r2SCAN+U run on Li4FeVTe2O12 (space group P1) finished: E above hull = 47 meV per atom, volumetric mass density = 4.92 g/cm³, formation energy per atom including spin-orbit coupling = -1.815 eV atom⁻¹
r2SCAN meta-GGA run on Ba2Ca2Zn (space group I4/mmm) finished: spectral reflectance R(λ) at 450 nm = 49 %, spectral reflectance R(λ) at 550 nm = 58 %, spectral reflectance R(λ) at 633 nm = 66 %, spectral reflectance R(λ) at 650 nm = 66 %
r2SCAN meta-GGA run on dihafnium silicide (space group P-62m) finished: plasma frequency = 3.05 eV, RMS Fermi velocity = 4.51 ×10⁵ m/s, ρ0 × λ = 24.0 ×10⁻¹⁶ Ω m², minimum plasma energy ħω_p = 2.00 eV, highest plasma frequency ωp in any direction = 4.46 eV, product of resistivity and electron mean free path along the most favourable axis = 10.9 ×10⁻¹⁶ Ω m²
r2SCAN meta-GGA run on Ni8GeSi7 (space group P-1) finished: plasma frequency = 4.81 eV, RMS Fermi velocity = 6.51 ×10⁵ m/s, ρ0 × λ = 14.6 ×10⁻¹⁶ Ω m², minimum plasma energy ħω_p = 4.44 eV, highest plasma frequency ωp in any direction = 5.00 eV, product of resistivity and electron mean free path along the most favourable axis = 13.2 ×10⁻¹⁶ Ω m²